Calculated properties

We ran PBEsol on Hg6 Se1 Te6 Zn1 [R3m] and found that its lattice parameter along the a axis is 4.527 Å, its c-axis lattice parameter is 77.72 Å, its density is 7.633 g/cm³, its mean NN distance is 2.758 Å, its shortest Zn–neighbor distance in the first coordination shell is 2.631 Å and its longest Zn–neighbour distance in the first coordination sphere is 2.667 Å.

When LiNbO3 (R3c) is measured, the band gap is 4.0 eV (approximate value). When paraelectric LiNbO3 [R-3c] is calculated with HSE06@PBE, the computed energy band gap is 4.44 eV.

We ran MACE-MPA-0 (machine-learned potential) on Bi1 Ca6 N2 Si1 [Fm-3m] and found that its VRH shear modulus G is 33.37 GPa, its Young's modulus E in the Hill approximation is 80.80 GPa, its C11 is 83.22 GPa, its C12 is 28.20 GPa, its C44 is 37.97 GPa and its VRH Poisson's ratio is 0.211.

When Mg2InAl3O8 [Cm] (-2.4% biaxial strain in the (100) plane) is calculated with PBEsol, the longest Al–neighbour distance in the first coordination sphere is 2.011 Å and the lattice strain perpendicular to the (100) planes is 1.883 %.

We ran PBEsol on Mn1 Se2 Zn1 [C2/m] (under biaxial strain of -1% in the (001) plane) and found that its computed energy band gap is 0.00 eV.

We ran PBE on N3 Sc2 Y1 [P-3m1] and found that its B0 is 181 GPa.

We ran MEAM (force field) on Ca1 Mg1 [R-3m] (C2/m-ordered) and found that its ΔE relative to the R-3m configuration is 0.000 meV per atom.

We ran PBE on Hg2Zn2TeSe3 [Fmm2] (on the lattice of Cd2Zn2TeSe3) and found that its mean NN distance is 2.566 Å and its average of the 4 shortest interatomic distances from the Hg site is 2.728 Å.